DFT results

Q: What does DFT-PBEsol give for a slab model of the (111) surface of YbPb₃ (slab thickness of about 8 Å) (remark: doubtful)?
A: The DOS near E_F (about ±0.2 eV) is 0.888 states/eV per atom.

Task: estimate the DFT-r2SCAN result for Y3PdAg2 (P-3m1).
Answer: DOS near E_F (about ±0.4 eV) 0.645 states/eV per atom

Q: What does revTPSS give for a neutral P monovacancy (next to 3 Al and 1 Ga) in monoclinic GaAl₂P₂As (Cm) (36-atom supercell, referenced to the pure elements) (remark: doubtful: it includes the strain energy of another functional's geometry)?
A: The energy of formation is 4.09 eV.

Task: estimate the DFT-PBEsol result for a substitutional Cd impurity at the Hg site in tetragonal Li₂HgSnTe₄ (I-42m) (site fraction 1/4).
Answer: ΔE_sub -0.48 eV

Task: estimate the DFT-r2SCAN result for a neutral Au-on-Zn antisite (8-fold site) in La2Au3Zn6 (P31m) (33-atom cell).
Answer: DOS near E_F (about ±0.4 eV) 0.545 states/eV per atom

Q: What does BLYP give for L12 TaRh₃?
A: The DOS near E_F (about ±0.4 eV) is 0.641 states/eV per atom.

Task: estimate the DFT (LDA) result for a neutral native N interstitial in orthorhombic Sc₃TiN₄ (Cmmm) (supercell size: 32 atoms).
Answer: DOS near E_F (about ±0.4 eV) 0.189 states/eV per atom

Q: What does MACE-MPA-0 (machine-learned potential) give for triclinic ScPd₄Au₅ (P-1)?
A: The volume is 17.0 Å3/atom.

Task: estimate the DFT-r2SCAN result for the (110) surface of La2InGa (P4/mmm) (8.0 Å film).
Answer: calculated VBM–CBM gap 0.00 eV

Q: What does DFT-r2SCAN give for the (11-20) trigonal RbCoBiCl₆ surface (P312) (thickness t = 6.7 Å)?
A: The surface energy σ is 0.07 J/m².

Task: estimate the mBEEF result for a substitutional W impurity at the Ta site in tetragonal Ta₂Nb₂Mn (I4/mmm) (site fraction 1/10) (remark: doubtful: it includes the strain energy of another functional's geometry).
Answer: ΔE_sub 0.33 eV

Q: What does DFT-r2SCAN give for a neutral Zn monovacancy (next to 3 S and 1 Se) in monoclinic Cd₂Zn₃S₂Se₃ (Cm) (supercell size: 30 atoms) (remark: doubtful: the moment doesn't fit the electron count, so bands are partly filled on this k-mesh)?
A: The net spin magnetic moment per cell is 1.068 μB and the largest on-site spin moment is 0.183 μB.

Task: estimate the MS-PBEl result for a neutral Hf interstitial in HfPdIn2 (P4/mmm) (32-atom cell, from the pure elements) (remark: doubtful: it includes the strain energy of another functional's geometry).
Answer: energy of formation 3.98 eV

Task: estimate the PBEsol+D3(BJ) result for a neutral Al-on-Pb antisite (site 2 of 2) in NaAlPb2O6 (R3) (40-atom cell).
Answer: net spin magnetic moment per cell 1 μB and largest on-site spin moment 0.202 μB

Task: estimate the DFT-HSE06 result for In substituting for Ge (next to 4 Sn) in Sn5Ge7 (P3) (1 in 21).
Answer: ΔE_sub 0.71 eV

Task: estimate the DFT (LDA) result for the (110) half-Heusler HfRuSb surface (thickness t = 17.7 Å).
Answer: work function Φ 4.35 eV

Q: What does DFT-r2SCAN give for In substituting for Al (site 1 of 2) in SrAl4O7 (C2/c) (1 in 16)?
A: The calculated largest gap near E_F is 4.216 eV and the calculated energy of the lowest unoccupied state relative to the highest occupied state is 4.216 eV.
Measurements on SrAl4O7 (C2/c) find an optical gap of 5.11 eV (powder, doped with 15% Dy3+, combustion synthesis, UV absorption).

Q: What does MACE-MPA-0+D3(BJ) (machine-learned potential) give for tetragonal ordered Sr₀.₈Ca₀.₂O (I4/m)?
A: The lowest zone-center optical phonon frequency (negative if imaginary) is 129.4 cm^-1.

Q: What does TM give for orthorhombic TlFeBr₃ (Pnma) (remark: doubtful: it includes the strain energy of another functional's geometry)?
A: The enthalpy of formation is -0.76 eV per atom.

Task: estimate the DFT-HSE06 result for orthorhombic K₃F₂Br (Immm).
Answer: enthalpy of formation -2.48 eV per atom

Q: What does DFT-PBEsol give for a (110) film of RuNi2Cu2Al5 (about 8 Å thick (on the ordered crystal's own axes), with In for the outermost Al)?
A: The average nearest-neighbor distance is 2.496 Å, the out-of-plane distance between the outermost atoms is 7.589 Å and the nearest-neighbor distance between a substituted site and the rest of the film is 2.594 Å.

Q: What does DFT-r2SCAN give for a substitutional Lu impurity at the Sc site (8-fold site) in tetragonal Sc₃PtNi₂ (P4/mmm) (site fraction 1/12)?
A: The ΔE_sub is 0.11 eV.

Q: What does DFT-r2SCAN give for the (110) surface of BaSr2Ca3 (P4/mmm) (6.5 Å film) (remark: doubtful: the cells may differ in a second way, such as a distortion that only some of them made, so their differences needn't come from the stated change)?
A: The slab thickness d between the centres of the outermost atoms is 4.634 Å.

Task: estimate the DFT-HSE06 result for the (110) cubic NbW₂Mo surface (F-43m) (thickness t = 6.7 Å).
Answer: work function Φ 4.76 eV

Task: estimate the DFT-HSE06 result for monoclinic AgGe₂As₃ (Cc).
Answer: volume 23.9 Å3/atom

Q: What does DFT-HSE06 give for monoclinic Ta₄Mo₂C₅ (C2)?
A: The calculated VBM–CBM gap is 0.00 eV.

Q: What does vdW-DF2 give for the (001) monoclinic Ba₈AuIn₂ surface (C2/m) (thickness t = 22.7 Å)?
A: The DOS near E_F (about ±0.2 eV) is 0.917 states/eV per atom.

Q: What does r2SCAN0 give for a neutral Se vacancy (site 1 of 3) in In2SeS (P3m1) (36-atom cell) (remark: doubtful: the k-mesh, or the interpolation on it, may be too coarse)?
A: The calculated largest gap near E_F is 1.906 eV and the calculated energy of the lowest unoccupied state relative to the highest occupied state is 1.906 eV.

Q: What does DFT-PBEsol give for a substitutional Fe impurity at the Mg site in tetragonal MgC₂ (P4₂/mnm) (site fraction 1/16)?
A: The net spin magnetic moment per cell is 2 μB and the largest on-site spin moment is 1.867 μB.

Q: What does BEEF-vdW give for tetragonal MgAg₂TiS₄ (I-4)?
A: The direction-averaged hole mass m_h (harmonic mean) is 1.172 m_e.

Q: What does rVV10 give for trigonal Hf₂TiSSe₅ (P3m1)?
A: The DOS near E_F (about ±0.4 eV) is 0.211 states/eV per atom.

Q: What does HSEsol give for tetragonal CsK₂I₃ (I4/mmm)?
A: The Voigt–Reuss–Hill shear modulus is 5.35 GPa, the Hill Young's modulus E_H is 13.85 GPa, the elastic stiffness constant C11 is 17.93 GPa, the elastic stiffness constant C12 is 12.41 GPa, the elastic stiffness constant C13 is 3.18 GPa and the elastic stiffness constant C33 is 27.43 GPa.